We ran DFT-r2SCAN on SrCaSn (space group Pnma) and found that its electron-phonon coupling strength calculated with r2SCAN for 0.05 added electrons per atom is 0.14, its α²F-weighted log-average phonon energy from r2SCAN with 0.05 excess electrons per atom is 10.5 meV, its anisotropic Tc at a doping of 0.05 electrons per atom (r2SCAN) is 0.0 K and its superconducting critical temperature Tc with 0.05 added electrons per atom in r2SCAN is 0.0 K.

We ran DFT-r2SCAN on HfGeS3 (space group Pnma) and found that its electron-phonon coupling strength calculated with r2SCAN for 0.05 added electrons per atom is 0.46, its α²F-weighted log-average phonon energy from r2SCAN with 0.05 excess electrons per atom is 12.3 meV, its anisotropic Tc at a doping of 0.05 electrons per atom (r2SCAN) is 2.0 K and its superconducting critical temperature Tc with 0.05 added electrons per atom in r2SCAN is 1.0 K.

When Bi4SiTe7 (space group P-3m1) is calculated with DFT-r2SCAN (remark: the doped crystal may be unstable), the electron-phonon coupling strength calculated with r2SCAN for 0.05 added electrons per atom is 0.61, the α²F-weighted log-average phonon energy from r2SCAN with 0.05 excess electrons per atom is 6.7 meV, the anisotropic Tc at a doping of 0.05 electrons per atom (r2SCAN) is 1.8 K and the superconducting critical temperature Tc with 0.05 added electrons per atom in r2SCAN is 1.7 K.

We ran DFT-r2SCAN on SiS2 (space group P21/c) and found that its electron-phonon coupling strength calculated with r2SCAN for 0.05 added electrons per atom is 1.02, its α²F-weighted log-average phonon energy from r2SCAN with 0.05 excess electrons per atom is 16.1 meV, its anisotropic Tc at a doping of 0.05 electrons per atom (r2SCAN) is 13.8 K and its superconducting critical temperature Tc with 0.05 added electrons per atom in r2SCAN is 13.3 K.

We ran DFT-r2SCAN on InSbTe3 (space group R3m) and found that its electron-phonon coupling strength calculated with r2SCAN for 0.05 added electrons per atom is 0.59, its α²F-weighted log-average phonon energy from r2SCAN with 0.05 excess electrons per atom is 7.4 meV, its anisotropic Tc at a doping of 0.05 electrons per atom (r2SCAN) is 1.7 K and its superconducting critical temperature Tc with 0.05 added electrons per atom in r2SCAN is 1.8 K.

When ZnGaON (space group Pca21) is calculated with DFT-r2SCAN, the electron-phonon coupling strength calculated with r2SCAN for 0.05 added electrons per atom is 0.193, the α²F-weighted log-average phonon energy from r2SCAN with 0.05 excess electrons per atom is 38.9 meV, the anisotropic Tc at a doping of 0.05 electrons per atom (r2SCAN) is 0.0 K and the superconducting critical temperature Tc with 0.05 added electrons per atom in r2SCAN is 0.0 K.

When GaSiTe (space group R-3m) is calculated with DFT-r2SCAN, the electron-phonon coupling strength calculated with r2SCAN for 0.05 added electrons per atom is 0.45, the α²F-weighted log-average phonon energy from r2SCAN with 0.05 excess electrons per atom is 13.9 meV, the anisotropic Tc at a doping of 0.05 electrons per atom (r2SCAN) is 1.3 K and the superconducting critical temperature Tc with 0.05 added electrons per atom in r2SCAN is 1.0 K.

When Bi2S3 (space group Pnma) is calculated with DFT-r2SCAN, the electron-phonon coupling strength calculated with r2SCAN for 0.05 added electrons per atom is 0.98, the α²F-weighted log-average phonon energy from r2SCAN with 0.05 excess electrons per atom is 8.1 meV, the anisotropic Tc at a doping of 0.05 electrons per atom (r2SCAN) is 6.2 K and the superconducting critical temperature Tc with 0.05 added electrons per atom in r2SCAN is 6.0 K.